transition-state theory on rev-vdW-DF2//r2SCAN+rVV10 (no better than guessing on published processes) gives the initial uptake of tricarbonyl(cycloheptatriene)molybdenum with no inhibitor on clean Mo(110) vs. amorphous HfO2 with 6.7 OH/nm² (gas-phase precursor at a pressure of 10 Pa) (remark: this method missed its lab check on sticking probabilities; first steps on ideal surfaces, not a film's selectivity; one patch of a glass that a learned potential made; the limits are for a further step that takes 1 s or no time; this approach missed its lab check on selectivity; uptake on HfO2 may be too low; uptake on Mo(110) may be too high) a lower bound on log10 of the ratio of uptake rates, Mo(110) to HfO2, at 250 °C of 13.5, a lower bound on log10 of the ratio of uptake rates, Mo(110) to HfO2, at 350 °C of 12.4, an upper bound of log_10(r_Mo(110)/r_HfO2), r = uptake rate, at 250 °C of 15.3 and an upper bound of log_10(r_Mo(110)/r_HfO2), r = uptake rate, at 350 °C of 13.9.